F interstitial at the Al-terminated θ-CuAl2(001)–N-terminated WC-type TaN(0001) coincidence interphase boundary, most energetically favourable site, 1 impurity atom per 1.08 nm², cell matching 3:15, misorientation 15°, strain on TaN 0.1%/-3.7% by r²SCAN (remark: an idealized interface, with no sites tried inside the TaN) => nearest Al neighbour distance from the F solute 1.90 angstrom, fluorine solute atomic volume from Voronoi analysis 13.7 Å^3